According to r2SCAN meta-GGA, rhombohedral Sc₄Rh₂CuIn in R3̄m, #166 has a colour parameter L* of 63, a redness (a*) of 4, a b* (CIELAB color) of -5 and a chroma C* of 7.

At the r2SCAN meta-GGA level, orthorhombic LaGa₃Ge in Cmcm, #63 shows a spectral position of the reflectivity minimum of 700 nm and a reflectivity at the dip of 61 %.